Calculated properties

r2SCAN+rVV10 run on Li7N2H [R-3m] finished: net magnetization = 0.0 μB per atom